## AgAu (space group P-6m2, no. 187)
DFT (LDA) results
remark: doubtful: it includes the strain energy of another functional's geometry
heat of formation: 0.0 eV per atom
lab value: Ag0.5Au0.5 (alloy, Fm-3m): formation enthalpy = -0.95 kcal/mol, or -0.0412 eV/atom (solid solution)

## ReO3 (space group P6/mmm), (10-10) surface, 9.3 Å film
hybrid DFT (HSE06) results
average DOS within approximately ±0.2 eV of the Fermi level: 0.204 states/eV per atom

## MgTi4O8 (space group I-4m2)
vdW-DF2 results
remark: doubtful: the average over energy may be far from the value at the Fermi level itself, and can even change the other way
average DOS within approximately ±0.4 eV of the Fermi level: 0.387 states/eV per atom

## CoHf2Ge2 (space group Cmmm, no. 65), Fe-for-Co substitution, 1 in every 6 substituted
PET-OMat-S (machine-learned potential) results
remark: doubtful: it relaxed to a cell whose proportions differ from the given one's by over 8%
substitutional energy: 0.2 eV

## tetragonal GeO2
MGGAC results
onset energy of strong light absorption (abs. coeff. 10/μm): 5.546 eV
spectral reflectance at 589 nm: 9.923 %
index of refraction at 589 nm: 1.920
extinction coefficient κ (λ = 589 nm): 0.000
index of refraction at 193 nm: 2.132
extinction coefficient κ (λ = 193 nm): 0.233
lab value: refractive index = 2.05 (tetragonal, rutile)

## ordered HfS1.25Te0.75 (space group Pm, no. 6), neutral S vacancy (site 1 of 5), periodic cell with 24 atoms
rVV10 results
average DOS within approximately ±0.4 eV of the Fermi level: 0.342 states/eV per atom

## 3R-WSe2
r2SCAN+D3(BJ) results
bulk modulus B_0: 53 GPa
lab value: WSe2 (P63/mmc): bulk modulus = 72 GPa

## NbAu2 (space group P6/mmm), Y substituting for Nb, 1 in 9
DFT-PBEsol results
average DOS within approximately ±0.4 eV of the Fermi level: 0.324 states/eV per atom

## Zn6Ag5La3 (space group C2/m, no. 12), neutral Ag antisite on the La site (17-fold site), periodic cell with 28 atoms
MVS results
average DOS within approximately ±0.4 eV of the Fermi level: 0.526 states/eV per atom

## AlGa5As6 (space group P31m, no. 157), neutral Ga antisite on the As site (site 2 of 3), 36-atom simulation cell, with respect to the elemental phases
r2SCAN+rVV10 results
remark: doubtful: it includes the strain energy of another functional's geometry
ΔE_f: 2.6 eV

## CoZr2Ge2 (space group C2/m, no. 12)
SevenNet-0 (machine-learned potential) results
mean atomic volume: 17 Å³/atom

## CaMg6Cu6 (space group C2/m), Fe substituting for Cu (site 2 of 2), 1 in 12
optB88-vdW results
remark: doubtful: it includes the strain energy of another functional's geometry
substitutional energy: 0.9 eV

## AlMn (space group Pm-3m, no. 221), Be-for-Al substitution, 1 in every 16 substituted
DFT (r2SCAN) results
substitutional energy: 0.6 eV

## MgLa3Al2 (space group P-3m1), (11-20) surface, 8.0 Å film
DFT-PBEsol results
work function Φ: 3.3 eV

## Pd3Co2 (space group R-3m, no. 166)
r2SCAN+rVV10 results
average DOS within approximately ±0.4 eV of the Fermi level: 1.010 states/eV per atom
spin polarization around the Fermi energy: -55.37 %
maximum spin magnetic moment on a single atom: 2.111 Bohr magnetons

## Pd2Mo(001) surface (space group Cmcm, no. 63), thickness t = 11.1 Å
DFT-PBEsol results
surface energy: 2.1 J/m²

## Bi2SrBaLi2(11-20) surface (space group P-3m1, no. 164), thickness t = 7.4 Å
PET-OMat-S (machine-learned potential) results
surface energy: 0.5 J/m²

## Sc5PBi2As2 (space group Imm2, no. 44)
PET-OMat-S (machine-learned potential) results
arithmetic mean of the Voigt and Reuss shear moduli: 38.76 GPa
Young's modulus (Voigt–Reuss–Hill average): 98.78 GPa
Γ-point frequency of the computational cell's topmost phonon branch: 291.7 cm-1
mixing enthalpy with respect to Immm Sc5PBi4 and Immm Sc5PAs4: 48.44 meV per atom
Poisson's ratio (Hill): 0.274
v_L (polycrystal): 4.570 km/s

## Ti2VIr2CoAl2 (space group P-4m2), Zn substituting for Al, 1 in 8
PET-OMat-S (machine-learned potential) results
substitutional energy: 1.1 eV

## Pd2Ge (space group I4/mmm, no. 139), neutral Ge vacancy, periodic cell with 24 atoms
DFT-PBEsol results
average DOS within approximately ±0.4 eV of the Fermi level: 0.321 states/eV per atom

## ordered In0.75Al0.25Sb(100) surface (space group C2/m, no. 12), thickness t = 14.0 Å
hybrid DFT (HSE06) results
remark: doubtful: the cells may differ in a second way, such as a distortion that only some of them made, so their differences needn't come from the stated change
work function Φ: 4.0 eV

## Pb4O2SBr2 (space group C2/m, no. 12)
hybrid DFT (HSE06) results
electron effective mass: 0.27 mₑ

## Sn2SrSe3 (space group P-3m1, no. 164), Cl-for-Se substitution (next to 6 Sn), 1 in every 12 substituted
MACE-MPA-0 (machine-learned potential) results
substitutional energy: -0.5 eV

## GaCsP (space group Immm, no. 71), neutral H at an interstitial site, periodic cell with 30 atoms
optPBE-vdW results
average DOS within approximately ±0.4 eV of the Fermi level: 0.184 states/eV per atom